At the ωB97M-V/SMD//B3LYP-D4 level, the first intermediate in the aqueous cleavage of the Nb-N bond of NbO(OH)2-NHNbO(OH)2 (a cluster model of the oxidised surface of a nitride of Nb) by H3PO4 (3 further explicit waters, etchant at 1 mol/L, a path on which the metal first binds the new group; at this point: with the bond whole and a new group other than water on the metal) shows a Nb(central)–N(leaving) Wiberg index of 0.56, an IAO charge on the central Nb atom of 1.83 e and a net atomic charge of the leaving N from IAO population analysis of -0.95 e. According to ωB97M-V/SMD//B3LYP-D4, the first transition state in the aqueous cleavage of the Nb-N bond of NbO(OH)2-NHNbO(OH)2 (a cluster model of the oxidised surface of a nitride of Nb) by F⁻ (3 further explicit waters, etchant at 1 mol/L, a path on which the metal first binds the new group; at this point: Nb-F forms) has a Nb(central)–N(leaving) Wiberg index of 0.47, an IAO charge on the central Nb atom of 1.82 e, a net atomic charge of the leaving N from IAO population analysis of -0.97 e and a bond order (Wiberg) of the nascent Nb–F bond of 0.05. According to ωB97M-V/SMD//B3LYP-D4, the first transition state in the aqueous cleavage of the Nb-N bond of NbO(OH)2-NHNbO(OH)2 (a cluster model of the oxidised surface of a nitride of Nb) by HF with H3O⁺ (3 further explicit waters, etchant at 1 mol/L, its parts already together, a path on which the metal first binds the new group; at this point: Nb-F forms and H transfer) has a Nb(central)–N(leaving) Wiberg index of 0.50, an IAO charge on the central Nb atom of 1.81 e, a net atomic charge of the leaving N from IAO population analysis of -0.95 e and a bond order (Wiberg) of the nascent Nb–F bond of 0.07.